Crystal; Symmetry; Method; Calculated min. direct gap [eV]
orthorhombic SnSi3; #59; HSEsol; 0.894